Computed values

HSE06 on r2SCAN geometries run on amorphous In-Ga oxide (In:Ga = 2:1), In atom (bonded to 6 O; 2.82 Å from the defect) at interstitial H (charge -1; as a hydroxyl; nearest metals Ga at 2.6 Å, In at 2.7 Å, In at 2.7 Å, In at 2.8 Å and Ga at 3.0 Å) (remark: such values missed their lab check, which had only other elements; a learned potential made the glass; it may ionize in a larger cell; metals trap two of the electrons, and in HSE06 such forms are almost never as stable as charge +1) finished: quadrupole coupling C_Q of ¹¹⁵In = 148 MHz
LAK on r2SCAN geometries run on indium zinc oxide (amorphous, 5 In per 1 Zn), In atom (bonded to 5 O; 3.80 Å from the defect) at interstitial H (charge -1; as H on metal; nearest metals Zn at 1.8 Å, In at 2.0 Å, In at 3.3 Å, In at 3.3 Å and In at 3.4 Å) (remark: such values missed their lab check, which had only other elements; a learned potential made the glass; usually not the lowest form at this charge) finished: quadrupole coupling C_Q of ¹¹⁵In = -166 MHz